Calculated properties

When a surface Hf atom (bonded to 6 O; 0.8 Å below the adsorbate-free surface's top heavy atom) beside intact adsorbed HCOOH on bare monoclinic HfO2(001) (coverage 0.95 per nm²) is calculated with r²SCAN ΔSCF on r²SCAN+rVV10 geometries (remark: its lab check passed, but had no case like this; the surface is metastable, as it has a lower form; at best metastable, as a reacted form is lower; a bond of the surface opens; less sure for a transition metal in a compound), the core-level Hf 4f7/2 binding-energy shift (relative to the substrate's own line) is 0.18 eV, the initial-state part of the Hf 4f7/2 shift (relative to the substrate's own line) is 0.01 eV and the final-state (screening) part of the Hf 4f7/2 shift (relative to the substrate's own line) is 0.17 eV.